Simulation summary

| compound | space group | case | method | isotropic ¹³C hyperfine coupling constant [MHz] | ¹³C anisotropic hyperfine parameter b (A∥ = a + 2b) [MHz] | spin-up minus spin-down electron count in the atom's Voronoi cell [electrons] |
|---|---|---|---|---|---|---|
| cubic carbon | Fd-3m, no. 227 | Sn_C–O_C complex, charge +1, spin 1/2, about Cs symmetry, nucleus: C with 4 C at 1.51 to 1.56 Å, 1.51 Å from the atom with the most spin | DD-PBE0 on HSE06 geometries | -17.8 | -0.79 | -0.007 |
| 4H-carborundum | P6₃mc, no. 186 | defect pair of a vacant Si site and a vanadium atom occupying a Si lattice site, 4H polytype, charge -1, spin 1, on the hexagonal site of Si and the quasi-cubic site of Si, about Cs symmetry, nucleus: C with 3 Si at 1.84 Å, with the most spin | PBEsol on HSE06 geometries | 51.6 | 22.5 | 0.524 |